Calculated properties

[r2SCAN+rVV10] GaN(0001) with 75% of the surface Ga atoms terminated by NH2 and 25% by NH3, etch step *Ga + *NH2 + HF(g) → *Ga-F + NH3(g) (HF turning NH2 into NH3), 1.05 nm^2 surface supercell (remark: the polar slab has an unscreened field; the saddle covers only a later part of the step): Bader charge of the reacting N atom at the transition state = -1.32 e, Bader charge of the reacting F atom at the transition state = -0.83 e, Bader charge of the reacting H atom at the transition state = 0.52 e
[r2SCAN-D4//ωB97X-D3(BJ)] reaction ZnH(SH)(g) + e⁻ → ZnH⁺(g) + SH(g) + 2e⁻ (remark: not checked against measurements): thermochemical threshold energy at 0 K = 11.71 eV
[HSE06+D3(BJ)//r2SCAN+rVV10] a 2-atom Ti cluster on a free monolayer of MoS2, with one top S in 16 missing, lowest form found, unreacted with the surface (remark: the same calculation in r2SCAN+rVV10 missed its lab check; each separated part has a vacancy of its own; rests on an intact structure that is metastable against reacting with the surface; the flat form isn't level): binding energy per atom against isolated adatoms (positive if bound) = -1.15 eV, energy to detach one atom as an isolated adatom = -2.30 eV
[a mean-field microkinetic model on RPBE//rev-vdW-DF2 (worse than guessing on published processes)] Ru growth on Ru(0001) by thermal ALD with alternating pulses of (p-cymene)Ru(1,3-CHD) and (CH3)2NNH2, doses: 10 Pa for 2 s then 100 Pa for 10 s, with 5 s purges, chd: 1,3-cyclohexadiene, cymene: p-cymene (remark: this model missed its lab check; the model has no sink for the precursor's carbon, so any that stays limits growth; no growth of Ru, with solid C favoured; that may be false, as this functional puts deposition too far uphill): net Ru growth per cycle (100 °C) = 0.00 atoms/nm², net Ru growth per cycle (200 °C) = 0.00 atoms/nm²